With r2SCAN+rVV10, we obtain for P63/mmc Zr2InN(0001) on Pnma GdScO3(110) a shortest distance across of 2.16 Å and an interface dipole of 1.59 eV.

With r2SCAN+rVV10 with HSE06 band edges, we obtain for tetragonal copper indium diselenide (103) on a tetragonal silver gallium sulfide (103) substrate (remark: not checked against measurements) a valence offset (film less substrate) of 0.74 eV and a conduction offset (film less substrate) of -0.79 eV.

Calculations on orthorhombic niobium monoboride (001)/orthorhombic BaAu$_{2}$P$_{4}$(001) with r2SCAN+rVV10 yield a shortest distance across of 1.98 Å.

With r2SCAN with hybrid band edges, we obtain for a-Ca$_{0.7}$Zr$_{0.3}$O$_{1.3}$ deposited on 4H-SiC (remark: a learned potential made the glass) a hole barrier of 2.578 eV.

Calculations on cubic FeCo(110)/orthorhombic strontium zirconate (001) with r2SCAN+rVV10 (remark: this method failed a lab check: work of separation) yield a work of separation of 1.55 J/m².

With r²SCAN, we obtain for CuGa2 on 4H-SiC(0001) an interface energy of 1.03 J/m².

Calculations on V3Si on AlAs(001) with r²SCAN yield an interface energy of 0.92 J/m².

With dielectric-dependent PBE0, we obtain for a-Zr$_{0.8}$Mg$_{0.2}$O$_{1.54}$N$_{0.17}$ deposited on gallium nitride (remark: a learned potential made the glass) a calculated insulator gap of 5.017 eV.

With r2SCAN+rVV10 with HSE06 band edges, we obtain for zircon-type hafnium silicate (101) on a MoSi2-type OsAl$_{2}$(101) substrate a valence offset (film less substrate) of -4.43 eV and a conduction offset (film less substrate) of 1.83 eV.

With r2SCAN with HSE06 band edges, we obtain for titanium nitride/zinc oxide (10$\bar{1}$0) (remark: this method failed its lab check) an electron barrier of -0.19 eV and a hole barrier of 2.69 eV.

Calculations on potassium tantalate/Na$_{x}$Ag$_{1-x}$NbO$_{3}$ (x = 0.5), pseudomorphic on SrTiO$_{3}$(001) with a dielectric-dependent hybrid+SOC yield a hole barrier from the first layer into the second of -0.921 eV, a calculated first layer's gap of 3.854 eV and a calculated second layer's gap of 2.487 eV.

With r2SCAN with HSE06 band edges, we obtain for crystalline TaVN$_{2}$ deposited on a-Al$_{2}$O$_{3}$ (remark: a learned potential made the glass; doubtful) a hole barrier of 5.15 eV.